DFT results

Task: estimate the DFT (r2SCAN) result for an extra Hf atom in amorphous Ru46W28N26 (relaxed from the largest voids, mean over sites) (remark: not checked against measurements; a learned potential made the glass).
Answer: solution energy (against bulk Hf) -2.06 eV

Q: What does RPBE on rescaled r2SCAN geometries give for interstitial Br in orthorhombic iridium monosilicide in Pnma (Br at its most stable position, relative to Br2 gas) (remark: not checked against measurements; the lowest interstitial has a host atom off its site, which may take a high barrier to reach; the small cell strains the interstitial, raising its energy)?
A: The solution energy (without zero-point energy) is 5.76 eV and the solution energy (with zero-point energy from r2SCAN) is 5.78 eV.

Task: estimate the RPBE on r2SCAN geometries result for Sb on the Al site in tetragonal niobium trialuminide in I4/mmm (energetically preferred site among the inequivalent ones) (remark: not checked against measurements).
Answer: solution energy (against bulk Sb and bulk Al) 1.27 eV

Task: estimate the DFT (r2SCAN) result for Ir on the N site in tetragonal titanium aluminum nitride (TiAlN2) in I41/amd (ordered alloy) (remark: not checked against measurements).
Answer: solution energy (against bulk Ir and N2) 9.00 eV